Simulation summary

short-circuited Pt(001)/PbTiO3(001)/Pt(001) capacitor with a tetragonal P4mm film, 9 cation planes thick, ending in TiO2, fcc Pt strained to fit the film, abrupt single-domain model | r2SCAN+rVV10 (remark: the same calculation in HSE06 missed its lab check; the film is so thin that its interfaces distort its middle; a band edge is near the Fermi level in r2SCAN+rVV10, so carriers may spill into the film) | electron Schottky barrier height with polarization pointing away from the interface 0.74 eV | conduction-band offset from the electrode Fermi level (P toward the interface) 0.12 eV | Schottky barrier for holes Φ_Bp (P away from the contact) 1.26 eV | E_F − E_V at the interface that the polarisation points towards 1.88 eV
(001)-oriented polar orthorhombic Hf0.5Zr0.5O2 (space group Pca2_1) between short-circuited (110)-oriented tungsten electrodes, 6 cation planes thick, ordered alloy, bcc W strained to fit the film, abrupt single-domain model, polarization counted from cubic fluorite | LDA on r2SCAN+rVV10 geometries (remark: the same calculation in HSE06 missed its lab check; the film is so thin that its interfaces distort its middle) | electron Schottky barrier height with polarization pointing away from the interface 1.28 eV | conduction-band offset from the electrode Fermi level (P toward the interface) 1.50 eV | Schottky barrier for holes Φ_Bp (P away from the contact) 2.75 eV | E_F − E_V at the interface that the polarisation points towards 2.53 eV
a shorted capacitor of polar (Pca21) Hf0.5Zr0.5O2 (001) between Mo(110) electrodes, 8 cation planes thick, ordered alloy, bcc Mo strained to fit the film, abrupt single-domain model, polarization counted from cubic fluorite, with 1/2 O removed and 1/2 F added for each outermost cation at its top interface, polarized toward the top interface | PBEsol with a finer k-mesh on r2SCAN+rVV10 geometries (remark: the same calculation in HSE06 missed its lab check) | electron Schottky barrier height with polarization pointing away from the interface 1.43 eV | conduction-band offset from the electrode Fermi level (P toward the interface) 1.28 eV | Schottky barrier for holes Φ_Bp (P away from the contact) 2.61 eV | E_F − E_V at the interface that the polarisation points towards 2.76 eV
a shorted capacitor of wurtzite Al0.67Sc0.33N (0001) between Pt(111) electrodes, 8 cation planes thick, ordered alloy with zigzag chains of the rarer cation, at -2% biaxial strain, fcc Pt strained to fit the film, abrupt single-domain model | r2SCAN+rVV10 (remark: the same calculation in HSE06 missed its lab check) | electron Schottky barrier height with polarization pointing away from the interface 2.09 eV | conduction-band offset from the electrode Fermi level (P toward the interface) 2.50 eV | Schottky barrier for holes Φ_Bp (P away from the contact) 1.51 eV | E_F − E_V at the interface that the polarisation points towards 1.10 eV